First-principles data

| crystal | space group | system | theory | remark | result | experimental value |
|---|---|---|---|---|---|---|
| NbPtAg<sub>4</sub> | F-43m | - | GGA-PBEsol | - | minimum optical phonon frequency ω<sub>min</sub> at the Γ point (imaginary modes negative) -55.03 1/cm | - |
| AlPt<sub>2</sub>Si<sub>2</sub> | C2/m | - | r²SCAN | - | mean bond length between the Al site and its 18 nearest neighbours 3.216 Å | - |
| IrGaO4 | I41md | - | SevenNet-l3i5 (machine-learned potential) | - | heat of formation -1.14 eV/atom | - |
| FeNi<sub>3</sub>Al<sub>4</sub> | P4/mmm | +1.2% (100) biaxial strain | HSE06 | - | minimum optical phonon frequency ω<sub>min</sub> at the Γ point (imaginary modes negative) 122.7 1/cm | - |
| WRh | P4/mmm | - | r²SCAN | - | atomic volume 14.7 Å^3/atom | - |
| PtNi5 | P-6m2 | - | GGA-PBEsol | - | heat of formation 0.08 eV/atom | - |
| Zr2TiNb6 | Fmmm | - | r²SCAN+D3(BJ) | - | DOS near E<sub>F</sub> (about ±0.2 eV) 1.489 states/eV per atom | - |
| TaWSe2Te2 | P3m1 | +1% biaxial strain in the (0001) plane, other dimensions held | v2-sregTM | - | DOS near E<sub>F</sub> (about ±0.2 eV) 0.500 states/eV per atom | - |
| YCu<sub>3</sub>Ge | P4mm | at the lattice parameters of YPt<sub>3</sub>Ge | GGA-PBEsol | - | DOS near E<sub>F</sub> (about ±0.2 eV) 0.624 states/eV per atom; directionally averaged bare plasma frequency 4.754 eV; in-plane Drude plasma frequency 4.732 eV; intraband plasma energy for polarisation parallel to the c axis 4.798 eV; orientationally averaged ρλ figure of merit 10.92 10⁻¹⁶ Ω m²; bulk resistivity × MFP, basal plane 10.58 10⁻¹⁶ Ω m² | - |
| Hg<sub>3</sub>MgZn<sub>3</sub>Se<sub>7</sub> | P1 | - | PET-OMat-S (machine-learned potential) | - | bulk elastic modulus 47 GPa | - |
| black P | - | shear strain of +3% between the [100] and [001] directions | rVV10 | - | minimum optical phonon frequency ω<sub>min</sub> at the Γ point (imaginary modes negative) 129.4 1/cm | - |
| MgZnPb<sub>2</sub>As<sub>4</sub> | I-4 | - | PET-OMat-S (machine-learned potential) | - | heat of formation -0.08 eV/atom | - |
| W<sub>8</sub>AlB<sub>3</sub> | P422 | - | HSE06 | - | heat of formation -0.10 eV/atom | - |
| Ge7C | Cm | on the lattice of Si7C | r²SCAN | - | minimum optical phonon frequency ω<sub>min</sub> at the Γ point (imaginary modes negative) 33.73 1/cm | - |
| BaZnOS | P3m1 | - | HISS+SOC | without LO-TO splitting | highest optical phonon frequency at Γ 559 1/cm | - |
| AuInAg<sub>2</sub> | P4/mmm | - | MS2 | - | atomic volume 18.1 Å^3/atom | - |
| HfNb<sub>2</sub>Au<sub>9</sub> | P-3m1 | - | HSE06 | - | computed bandgap energy 0.00 eV | - |
| Y<sub>3</sub>CuAl<sub>5</sub> | P-62m | - | HSE06 | doubtful: it includes the strain energy of another functional's geometry | heat of formation -0.57 eV/atom | - |
| La<sub>3</sub>YAl<sub>4</sub>S<sub>12</sub> | Pm | - | rSCAN | doubtful: it includes the strain energy of another functional's geometry | heat of formation -1.86 eV/atom | - |
| Cs<sub>2</sub>Ag<sub>2</sub>SeTe | P-6m2 | - | HISS | - | computed E<sub>g</sub> (direct) 1.170 eV; harmonic mean of the directional hole effective masses 0.259 m_e | - |
| ilmenite MgTiO<sub>3</sub> | - | +3% biaxial strain in (11-20), no Poisson relaxation | HSE06+BSE | - | binding energy E<sub>bind</sub> of the lowest momentum-direct exciton 0.929 eV; energy of the lowest optically active exciton 4.250 eV; refractive index n at 589 nm with electron-hole interaction 2.224 | unstrained MgTiO3 (geikielite (hexagonal), R-3): refractive index 2.19 (mean index) |
| Ba<sub>2</sub>RuZnO<sub>6</sub> | Fm-3m | - | MACE-MPA-0 (machine-learned potential) | not the ground state; without LO-TO splitting | highest optical phonon frequency at Γ 667 1/cm | - |
| CuSn | P2<sub>1</sub>/m | - | SevenNet-l3i5 (machine-learned potential) | without LO-TO splitting | highest optical phonon frequency at Γ 175 1/cm | - |
| Cs<sub>2</sub>AgBiBr<sub>6</sub> double perovskite | - | 1 GPa | r²SCAN | - | electron effective mass 0.29 m_e | - |
| Ag3TaTe4 | P-43m | - | PET-OMat-S (machine-learned potential) | - | minimum optical phonon frequency ω<sub>min</sub> at the Γ point (imaginary modes negative) 35.62 1/cm; Tr(κ<sub>L</sub>)/3 at 300 K 2.021 W m-1 K-1; average κ<sub>L</sub> at 300 K (isotopically pure) 2.029 W m-1 K-1 | - |
| NbWB | Cmcm | - | PET-MAD-S 1.6 (machine-learned potential) | - | Voigt–Reuss–Hill shear modulus 156.9 GPa; Hill-averaged Young's modulus 386.7 GPa; Poisson's ratio (Hill) 0.232; longitudinal sound speed in the polycrystalline material 6.048 km/s; v<sub>t</sub> (polycrystal) 3.572 km/s; θ<sub>D</sub> from elastic constants 501.8 K | - |
| VCo | Cmmm | - | GGA-PBEsol | - | ρ<sub>calc</sub> 8.067 g/cm^3; mean nearest-neighbour distance 2.437 Å; cell length a 5.649 Å; b-axis lattice constant 6.157 Å; lattice parameter c 2.601 Å; mean bond length between the Co site and its 13 nearest neighbours 2.566 Å | - |
| Cd<sub>3</sub>SnSeTe<sub>3</sub> | P4/mmm | - | PET-OMAD-S (machine-learned potential) | - | atomic volume 26.8 Å^3/atom | - |
| CaMgAl | P4/nmm | 2 GPa | PET-OMat-S (machine-learned potential) | - | minimum optical phonon frequency ω<sub>min</sub> at the Γ point (imaginary modes negative) 120.8 1/cm | - |
| Pt<sub>5</sub>In | P-62m | +1.6% biaxial strain in (0001), no Poisson relaxation | PET-OMat-S (machine-learned potential) | without LO-TO splitting | highest optical phonon frequency at Γ 164 1/cm | - |
| Ga<sub>2</sub>AlBSb<sub>4</sub> | P3m1 | -2% (0001) biaxial strain | r²SCAN | - | minimum optical phonon frequency ω<sub>min</sub> at the Γ point (imaginary modes negative) 39.12 1/cm | - |
| Mn<sub>3</sub>Si | Pm-3n | - | HSE06 | doubtful | bulk elastic modulus 66 GPa | - |